Simulation summary

Compound & Symmetry & Case & Method & Remark & Result & expt. \\
\hline
ZrTi$_{2}$Ga$_{5}$ & P4/mbm & - & r2SCAN+rVV10 & - & bulk modulus 118 GPa & - \\
Zn$_{2}$BeSe$_{3}$ & I$\bar{4}$m2 & - & r2SCAN+rVV10 & - & bulk modulus 72 GPa & - \\
Bi$_{4}$Se$_{3}$S$_{3}$ (010) surface & Pmc2$_{1}$ & - & r2SCAN+rVV10 & - & surface energy 0.47 J/m2 & - \\
TmNiGe3 & Cmmm & - & r²SCAN & 4f moments left out & net moment 0.00 μB/atom & - \\
PN$_{5}$S$_{3}$F$_{2}$ (10$\bar{1}$0) surface & R3m & - & r2SCAN+rVV10 & - & surface energy 0.12 J/m2 & - \\
inverse spinel NiFe$_{2}$O$_{4}$ & P4$_{1}$22 & - & r2SCAN+rVV10 & - & shear modulus 71 GPa; Young's modulus 192 GPa & NiFe2O4 (Fd-3m): shear modulus = 73.4 GPa (polycrystal, 298 K), Young's modulus = 180 GPa \\
ScNi$_{2}$Si$_{2}$ (001) surface & I4/mmm & - & RPBE & - & adsorption energy of S by RPBE -2.49 eV & - \\
Sr$_{4}$AlSn$_{5}$O$_{16}$ & Cm & - & r²SCAN & - & volume 14.9 Å³/atom & - \\
CeHgV$_{2}$O$_{8}$ & I$\bar{4}$m2 & - & HSE06 & - & calculated least direct gap 3.19 eV & - \\
MgSbF$_{5}$ & P2$_{1}$/c & - & r²SCAN & - & density 4.17 g/cm³; energy above competing phases 39 meV/atom; cohesive energy 4.26 eV/atom & - \\
YMnAl & Imma & - & r2SCAN+rVV10 & - & shear modulus 53 GPa; Young's modulus 128 GPa & - \\
TaNbO$_{5}$ & Pnma & - & DD-r2SCANH with spin-orbit coupling & - & excess of the least direct gap over the band gap by DD-r2SCANH 0.00 eV & - \\
Na$_{2}$Nb$_{5}$O$_{9}$ & P4/mmm & no spin & r2SCAN+rVV10 & - & volume 12.6 Å³/atom & - \\
Ni2Ir & Immm & (013) surface & r²SCAN & - & surface energy 2.17 J/m2 & - \\
Sc$_{3}$CoC$_{4}$ & Immm & - & r2SCAN+rVV10 & - & Young's modulus 324 GPa & - \\
Y$_{11}$AuF$_{36}$ & P1 & - & r²SCAN & - & energy of formation -4.15 eV/atom & - \\